Simulation summary

## β-Si3N4(0001) (NH2: 6.0 nm⁻², NH: 6.0 nm⁻²), band of the Si-N stretch of NH2 bonded to Si (mixed with the motion of the slab's own bonds; 4 modes per cell) at the reacting site before the step N-H* + SiMe3(NMe2) → N-SiMe2(NMe2)* + CH4, A_cell = 1.5 nm²
DFT (PBEsol) results
remark: not checked against measurements
integrated IR absorption intensity per cell, polarised along the surface normal: 66 km/mol

## gas-phase dissociative ionization e⁻ + YCl2(NMe2) → YCl2⁺ + NMe2 + 2 e⁻
CCSD(T)//ωB97X-D3(BJ) results
remark: not checked against measurements
thermochemical onset at 0 K: 10.52 eV

## Sb2Te3 (antimony tritelluride), primary knock-on tellurium atom, tetradymite structure, PKA bonded to 6 Sb, 140-atom supercell at 0 K, r2SCAN+rVV10 lattice constants, recoil direction [0.66 -1 0.34 -0.02], 48° off the nearest bond direction, impact parameter 0.9 Å to the Te atom 4.2 Å ahead
r2SCAN molecular dynamics results
remark: not checked against measurements; from the kinematics of one head-on collision with a free atom
lowest H ion impact energy that can deliver the threshold recoil for any residual damage: 482 eV
lowest He ion impact energy that can deliver the threshold recoil for any residual damage: 127 eV
lowest B ion impact energy that can deliver the threshold recoil for any residual damage: 52.1 eV
lowest F ion impact energy that can deliver the threshold recoil for any residual damage: 33.2 eV
lowest Ar ion impact energy that can deliver the threshold recoil for any residual damage: 20.7 eV
lowest As ion impact energy that can deliver the threshold recoil for any residual damage: 16.1 eV

## hexagonal lanthanum(III) oxide (space group P-3m1), defect pair of a germanium-on-lanthanum substitution and hydrogen in an interstitial position, charge +2, atom: Ge with 4 O at 1.77 to 1.80 Å, part of the defect
r2SCAN meta-GGA results
net Bader charge on Ge in the ground state: 2.36 e

## Pca2₁ Hf0.25Zr0.75O2 with 6.25% Gd on cation sites, compensated by vacancies on 1.56% of O sites, zero pressure, one Zr23Hf7Gd2O63 SQS
HSE06 hybrid DFT results
remark: not checked against measurements; 4f levels left out
calculated band gap Eg (counting any defect levels): 5.0 eV

## hydroxylated α-cristobalite SiO2(101) (single silanols, 4.9 OH/nm²), C atom (bonded to H, 2 C and Ga; one of 3 alike) of intact adsorbed Ga(iPr)3, surface coverage 0.61 nm⁻²
PBEsol ΔSCF on r2SCAN+rVV10 geometries results
remark: its lab check passed, but had no case like this
C 1s BE (vs. E_vac of the adsorbate-free surface, one-point calibration to experiment): 288.92 eV

## amorphous In2O3, O atom (bonded to 4 In; 2.43 Å from the defect) at an O vacancy holding two H (charge 0; as two H on metals; the missing O was bonded to 4 In; nearest metals In at 2.0 Å, In at 2.2 Å, In at 2.3 Å, In at 2.4 Å and In at 3.3 Å)
r2SCAN meta-GGA results
remark: such values missed their lab check; a learned potential made the glass; the sign means little, as η is near 1
C_Q(¹⁷O): -1.12 MHz
ηQ: 0.92

## As dangling bond (backed by two Ga and one As) with O in place of the As near the interface of Al2O3 on As-terminated GaAs(001), site in GaAs, distance to interface 2 = 1.2 Å, lower (001) face with As termination, next to Al2O3
HSE06 hybrid DFT results
remark: one site in one model; the defect moves or rebonds away from this site; this method missed its lab check
isotropic 75As hyperfine splitting constant of the atom bearing the most spin density, in the +1 charge state: 49.4 MHz

## amorphous In-Ga-Zn oxide (In:Ga:Zn = 1:1:4), O atom (bonded to 1 Ga and 2 Zn; to 1 In, 1 Ga and 2 Zn without the defect; 3.46 Å from the defect) at an O vacancy (charge +2; the missing O was bonded to 1 In, 1 Ga and 2 Zn; nearest metals Zn at 2.1 Å, Zn at 2.3 Å, Ga at 2.3 Å, In at 2.6 Å and Ga at 2.9 Å)
LAK on r2SCAN geometries results
remark: such values missed their lab check; a learned potential made the glass
C_Q(¹⁷O): 2.00 MHz

## ScAl7N8 (space group Cm), Pb on Sc's site, an ordered alloy, with the pure elements as reservoirs
r2SCAN with HSE06 band edges results
remark: not checked against measurements
formation energy ΔEf with the Fermi level at the center of the bandgap: 6.14 eV
favored charge state for the Fermi level at the gap center: 1 e

## clean (0001)-oriented α-Al2O3 surface, Cl atom (bonded to Ga, and to Al of the surface; one of 3 alike) of intact adsorbed GaCl3, surface coverage 0.73 nm⁻²
r2SCAN ΔSCF on r2SCAN+rVV10 geometries results
remark: its lab check passed, but had no case like this
Cl 2p3/2 BE (vs. E_vac of the adsorbate-free surface, one-point calibration to experiment): 205.02 eV

## Ge(100)-(2×1) surface with every surface dimer terminated by one F per atom, etch step (*Ge)GeF3 + Br(g) → *Ge• + GeBrF3(g) (Br• breaking the last Ge-Ge back bond; once the site has reacted with 2 F2), A = 1.28 nm² per surface cell
HSE06-D3(BJ)//r2SCAN+rVV10 results
remark: this method missed its lab check on barriers; a barrierless path may exist; any barrier to the etchant's arrival is left out; other bonds change too; semilocal DFT tends to lower or remove radicals' barriers; the saddle covers only a later part of the step
overall barrier including desorption (largest rise from any state to a later one): 0.65 eV